At the rev-vdW-DF2 level, bilayer MoSi2N4 with parallel layers, slid halfway from AbBcBbA BcCaCcB toward AbBcBbA CaAbAaC stacking (1 GPa out-of-plane compression, bottom-to-top site notation, anions capitalized) (remark: not checked against measurements) shows an energy (enthalpy) relative to AbBcBbA BcCaCcB stacking of 14.98 meV per unit cell and an interlayer spacing between the facing atomic planes of 2.977 Å.